formula  symmetry  case  functional  result
NbPbSn2Ti2Zr3  Amm2  -  HSE06  enthalpy of formation -0.4 eV atom⁻¹
Ni2Mo3O8  P63mc  H substituting for O (next to 2 Mo and 2 Ni), 1 in 16  r2SCAN+rVV10  total spin moment m_s of the cell 7 Bohr magnetons